Computed values

- SrPuCl4 [C2/c]: r²SCAN+U site moments (Pu) 5.40 μB
- Ni2RhZn [I4/mmm]: r2SCAN site moments (Ni) 0.60 μB, site moments (Rh) 0.43 μB
- BiCrIrO6 [P42nm]: r²SCAN+U site moments (Cr) 2.36 μB, site moments (Ir) -0.43 μB
- Cs2Gd2Bi2S [I4/mmm]: r²SCAN+rVV10 site moments (Gd) 7.00 μB, site moments (Bi) -0.11 μB, site moments (S) -0.05 μB
- Cr5Se6 [P-31c]: r2SCAN site moments (Se) -0.13 μB
- Ba2PuRuO6 [Fm-3m]: r2SCAN site moments (Pu) 3.43 μB, site moments (Ru) -1.07 μB, site moments (O) -0.11 μB
- VFeCu [Cmcm]: r2SCAN site moments (V) -1.52 μB, site moments (Fe) 2.42 μB, site moments (Cu) -0.06 μB
- CaSc2Ni9 [R-3m]: r2SCAN site moments (Ca) -0.03 μB, site moments (Sc) -0.10 μB